First-principles data

rMS-RPBEl run on kagome-staircase nickel orthovanadate, bismuth substituting for nickel (site 1 of 2), 1 out of 6 finished: net spin moment of the cell = 9 μB, largest spin moment on one atom = 1.561 μB
r2SCAN+rVV10 run on hcp nickel, substitutional tin, 1 out of 36 (remark: doubtful) finished: net spin moment of the cell = 22.38 μB
r2SCAN+D4 run on Zn8S4Se3Te (space group P3m1), P substituting for S (site 3 of 4), 1 in 12 (remark: doubtful) finished: net spin moment of the cell = 0.500 μB, largest spin moment on one atom = 0.080 μB
r2SCAN50 run on zinc-blende mercury telluride, iron substituting for mercury, 1 out of 16 finished: net spin moment of the cell = 6 μB, largest spin moment on one atom = 4.032 μB
mBEEF run on Ru2Y5O12 (space group C2/m), rhodium substituting for ruthenium, 1 out of 4 finished: net spin moment of the cell = 9 μB, largest spin moment on one atom = 2.022 μB
r2SCAN run on In2Sc3YN6 (space group C2), mercury substituting for indium (site 1 of 2), 16.7% Hg substitution (remark: doubtful) finished: net spin moment of the cell = 0.333 μB, largest spin moment on one atom = 0.078 μB
r2SCAN run on potassium manganese fluoride (space group Pnma), cadmium substituting for manganese, 1 out of 8 (remark: not the ground state) finished: net spin moment of the cell = 35 μB, largest spin moment on one atom = 4.430 μB
BEEF-vdW run on Zn4HgCd3Te8 (space group R3m), vanadium substituting for zinc (site 2 of 4), 1 out of 12 (remark: doubtful: the moment doesn't fit the electron count, so bands are partly filled on this k-mesh) finished: net spin moment of the cell = 2.876 μB, largest spin moment on one atom = 2.492 μB